First-principles data

Crystal	Case	Theory	Remark	Potential energy (relative to the slab at rest and the projectile far away) [eV]
Si(110), with one H on each top Si atom	one impact of a neutral 25 eV Ar atom, incident along the normal, on a line that passes 1.30 Å from H 1.2 Å above the top and 1.31 Å from Si at the top, slab at 0 K, at the moment of the greatest force on the projectile	r²SCAN+rVV10 on r²SCAN geometries	not checked against measurements; one trajectory, not a mean	14.90
bare TiN(100)	one impact of a neutral 25 eV H atom, incident along the normal, aimed at a point 0.1 Å from the highest Ti atom, on a line that passes 0.10 Å from Ti 0.2 Å below the top and 0.10 Å from N 2.2 Å below the top, slab at 0 K, at the moment of the greatest force on the projectile	PBEsol on r²SCAN geometries	not checked against measurements; the pseudopotentials make the closest collision's repulsion too high; one trajectory, not a mean; leaves out the loss to the electrons, which may be larger	24.25
(-111)-oriented hydroxylated monoclinic HfO2 with 2.3 terminal and 2.3 bridging OH per nm², after 4.6 per nm² of its OH were swapped for Cl	one impact of a neutral 25 eV Ar atom, perpendicular incidence, target point 0.1 Å from the highest Hf, line 1.97 Å from Cl lying 1.2 Å above the top and 0.10 Å from Hf lying 0.3 Å below the top, substrate at 0 K, snapshot at the projectile's force maximum	r²SCAN+rVV10 on r²SCAN geometries	not checked against measurements; one trajectory, not a mean	18.23
amorphous SiO2 with 4.1 Si-CH3 per nm²	one impact of a neutral 50 eV Ar atom, incident along the normal, on a line that passes 0.98 Å from H 1.2 Å above the top and 1.54 Å from H 1.4 Å above the top, slab at 0 K, at the moment of the greatest force on the projectile	r2SCAN	not checked against measurements; one trajectory, not a mean; a learned potential made the glass	10.43
clean GaN(10-10)	one impact of a neutral 15 eV Ar atom, incident along the normal, aimed at a point 0.1 Å from the middle of the widest gap between the top atoms, on a line that passes 1.64 Å from N at the top and 1.73 Å from Ga 0.3 Å below the top, slab at 0 K, at the moment of the greatest force on the projectile	r2SCAN	not checked against measurements; one trajectory, not a mean	10.04
bare p(2×2)-reconstructed Si0.5Ge0.5(100) surface with buckled dimers	one impact of a neutral 50 eV Ar atom, 0° incidence, aimed 0.1 Å from the midpoint of the widest opening between the uppermost atoms, line of flight 0.51 Å from a Ge atom lying 2.9 Å beneath the top and 1.52 Å from another Ge atom lying 4.3 Å beneath the top, T_slab = 0 K, at the force maximum on the projectile	r2SCAN	not checked against measurements; one trajectory, not a mean	28.94
clean Cu(111)	one impact of a neutral 35 eV Ar atom, incident along the surface normal, impact point 0.1 Å from the centre of the widest gap among the topmost atoms, path 1.36 Å from one top Cu and 1.47 Å from another top Cu, substrate at 0 K, snapshot at maximum force on the projectile	RPBE on r²SCAN geometries	not checked against measurements; one trajectory, not a mean	18.02